First-principles data

Formula  Space group  Case  Theory  Result
CuScBaS3  Cmcm, no. 63  -  DFT-PBEsol  lowest optical phonon frequency at Γ (imaginary shown as negative) 66.52 1/cm; directionally averaged lattice thermal conductivity κ_L at 300 K 3.343 W m⁻¹ K⁻¹; Tr(κ_L)/3 at 300 K with zero isotopic mass variance 3.370 W m⁻¹ K⁻¹
VNb3Se10  Pm, no. 6  -  r2SCAN+D3(BJ)  average volume per atom 25.6 Å3/atom
GeSiC  P3m1, no. 156  at 6 GPa  DFT (r2SCAN)  density of electronic states g(E) within roughly 0.2 eV on either side of the Fermi level 0.173 states/eV per atom
SnTi2SSe5  P3m1, no. 156  -  DFT (LDA)  density of electronic states g(E) within roughly 0.2 eV on either side of the Fermi level 0.241 states/eV per atom